PBEsol run on Mn4WTi [P-3m1, trigonal] finished: compression modulus = 280 GPa
PBEsol run on TaCo4Si5 [P4/mmm] finished: compression modulus = 226 GPa
SevenNet-l3i5 (machine-learned potential) run on Pt8Nb3Zr [Immm, orthorhombic] finished: compression modulus = 217 GPa
r2SCAN run on Pb2SnHg3As3Sb3 [Cm, monoclinic] finished: compression modulus = 41 GPa